Simulation summary

With r2SCAN meta-GGA, we obtain for K3SiBr7 in P4/mbm, no. 127 a calculated lowest direct bandgap of 2.307 eV.
Calculations on TiGe2O6 in P-31m, no. 162 with RS-DDH yield a calculated lowest direct bandgap of 4.191 eV.
With HSEsol+SOC, we obtain for C4H4AlI3N2 in P-1, no. 2 a calculated lowest direct bandgap of 3.010 eV.
With HSE06 hybrid DFT, we obtain for Ta2Sc3Y3O14 in C2, no. 5 a calculated lowest direct bandgap of 5.270 eV.
With revTPSS, we obtain for Hg2Cd2MgS5 in R3m, no. 160 (at 2 GPa) a calculated lowest direct bandgap of 0.631 eV.
With PBEsol+D3(BJ), we obtain for a 2D sheet of ZnSnSe2 a calculated lowest direct bandgap of 1.387 eV.
Calculations on CaNaP in F-43m, no. 216 with HSE06 hybrid DFT yield a calculated lowest direct bandgap of 2.784 eV and a median energy of optical excitations of 5.127 eV.
With rev-vdW-DF2, we obtain for SrPbZn2O2S2 in P3m1 (+2.4% uniaxial strain along [11-20], other dimensions held) a calculated lowest direct bandgap of 2.128 eV.
Calculations on HgLi2GeS2Se2 in Fmm2, no. 42 with GW (G0W0 from HSE06) yield a calculated lowest direct bandgap of 2.807 eV.
With DFT-LDA, we obtain for C9H8INO2S in P-1, no. 2 a calculated lowest direct bandgap of 2.831 eV.
With v2-sregTM, we obtain for TiHgCu2S2Se2 in Fmm2, no. 42 a calculated lowest direct bandgap of 0.449 eV.
With rev-vdW-DF2, we obtain for Ga8Te5Se3 in Pm (Pm order with 53% unlike pairs) a calculated lowest direct bandgap of 0.286 eV.
With DFT (PBEsol), we obtain for Sn4LiNaCl10 in I422, no. 97 a calculated lowest direct bandgap of 2.710 eV.
With r2SCAN+SOC, we obtain for URbO3Cl in P21/m, no. 11 (+3% uniaxial strain along [100], other dimensions held) a calculated lowest direct bandgap of 1.651 eV.
Calculations on SnAg2CaSe4 in I-42m, no. 121 with GW (G0W0 from r2SCAN) yield a calculated lowest direct bandgap of 1.636 eV.
With r2SCANh, we obtain for Ga2Tl2S3Se in R3m, no. 160 a calculated lowest direct bandgap of 0.802 eV.
With HSE06 hybrid DFT, we obtain for Zn2HgS2Te in I-4m2 a calculated lowest direct bandgap of 1.339 eV and a mh* (harmonic average over directions) of 0.258 m_0.
With DFT (PBEsol), we obtain for LiAlW2O8 in P-3m1 a calculated lowest direct bandgap of 4.450 eV.
Calculations on ZnBa3As2O in P4/mmm, no. 123 with PBE0 yield a calculated lowest direct bandgap of 1.839 eV and a median energy of optical excitations of 5.679 eV.
With HSE06 hybrid DFT, we obtain for Cd6S2SeTe3 in Cm (-1% biaxial strain in the (001) plane) a calculated lowest direct bandgap of 1.238 eV.
Calculations on Al2YInN4 in P3m1, no. 156 with evGW0@r2SCAN yield a calculated lowest direct bandgap of 2.462 eV.
Calculations on cinnabar (HgS) in P3221 (+1.5% biaxial strain in the (11-20) plane, other dimensions held) with r2SCAN+D3(BJ) (remark: doubtful: two programs disagree under rev-vdW-DF2) yield a calculated lowest direct bandgap of 1.813 eV. Measurements on unstrained HgS (red HgS, P3121) find a band gap of 2.1 eV.
With DFT (PBEsol), we obtain for Mg3TeSe2 in Immm, no. 71 (-1% biaxial strain in the (010) plane) a calculated lowest direct bandgap of 0.864 eV.
Calculations on RuO4 in C2/c (-3% biaxial strain in the (100) plane) with HSE06+D3(BJ) yield a calculated lowest direct bandgap of 3.494 eV and a mh* (harmonic average over directions) of 2.078 m_0.